## Sr2SbBr [R-3m], (11-20) surface, 4.7 Å film
GGA-PBEsol results
surface energy σ: 0.51 J/m²

## Bi2ZrHf3P2 [P3m1], (11-20) slab, 5.7 Å film
HSEsol results
remark: doubtful: it includes the strain energy of another functional's geometry
surface energy σ: 1.61 J/m²

## Fe4Pt3Ni [P4/mmm], (110) surface, 9.4 Å film
LDA results
remark: doubtful: it includes the strain energy of another functional's geometry
surface energy σ: 2.94 J/m²

## PtCu [I41/amd], (001) surface, 3.8 Å film
HSE06 results
remark: doubtful: it includes the strain energy of another functional's geometry
surface energy σ: 1.85 J/m²

## Al2Cu3Pd4 [P-3m1], (10-10) slab, 10.9 Å film
HSE06 results
remark: doubtful: it includes the strain energy of another functional's geometry
surface energy σ: 1.75 J/m²

## Au5Pd4 [I4/mmm], (100) slab, 8.5 Å film
EAM (force field) results
surface energy σ: 1.41 J/m²

## CuRh8 [I4/mmm], (110) slab, 22.6 Å film
HSE06 results
remark: doubtful: it includes the strain energy of another functional's geometry
surface energy σ: 2.47 J/m²

## Co4Zn [I4/m], (101) surface, 8.9 Å film
GGA-PBEsol results
surface energy σ: 2.76 J/m²